Calculated properties

r²SCAN run on KMgBO3 (C2/c) finished: mean distance d_avg of the 4 nearest atoms from the K site = 2.735 Å
GGA-PBEsol run on monoclinic Ga2K2S2SeTe (Pm, no. 6) finished: mean distance d_avg of the 4 nearest atoms from the K site = 3.124 Å
r²SCAN run on monoclinic AgBr3IK3 (Cm, no. 8) finished: mean distance d_avg of the 4 nearest atoms from the K site = 3.313 Å
GGA-PBEsol run on monoclinic ordered KTe0.5S1.5 (Cc, no. 9) finished: mean distance d_avg of the 4 nearest atoms from the K site = 3.158 Å